DFT results

PBEsol predicts that Be_Si in α-quartz SiO2 in P3221 (1/9 substitution) has an energy of substitution of 6.31 eV.

PET-OMAD-S (machine-learned potential) gives Y_V in D022 Al3V in I4/mmm (1/9 substitution) an energy of substitution of 0.71 eV.

SCAN+rVV10 gives Au_Co in Co4FeHf in F-43m (1/16 substitution) (remark: doubtful: it includes the strain energy of another functional's geometry) an energy of substitution of 0.45 eV.

PET-OMat-S (machine-learned potential) predicts that Zr_Sr (site 2 of 2) in Ti2ScSr3O9 in P-3m1 (1/6 substitution) has an energy of substitution of -2.08 eV.

PBEsol gives Pb substituting for Sn in Ti3Sn in Pm-3m (1 in 8) an energy of substitution of 0.93 eV.

HSE06 gives P substituting for B in YB6 in Pm-3m (1 in 48) (remark: doubtful: it includes the strain energy of another functional's geometry) an energy of substitution of 3.59 eV.

r2SCAN predicts that Zn_Co in CoAgF4 in P2/m (1/4 substitution) (remark: doubtful: it includes the strain energy of another functional's geometry) has an energy of substitution of -0.07 eV.

PET-MAD-S 1.6 (machine-learned potential) predicts that Ge substituting for Al in CaCu2AlS4 in I-42m (1 in 4) has an energy of substitution of 1.75 eV.